{"formula": "surface-hydroxylated m-HfO2(-111) (2.3 OH_t and 2.3 OH_br per nm²)", "case": "F atom (bonded to H, and to Hf of the surface; donating an H bond to O) of intact adsorbed HF, adsorbate coverage of 0.76 per nm²", "xc": "r²SCAN+rVV10", "remark": "at best metastable, as a reacted form is lower", "interatomic distance between bonded F and H atoms [Å]": 0.99, "adsorbate–substrate bond distance d(F–Hf) [Å]": 2.30, "H···O hydrogen-bond length (as donor) [Å]": 1.55, "height above the topmost non-hydrogen atom of the adsorbate-free surface [Å]": 0.3}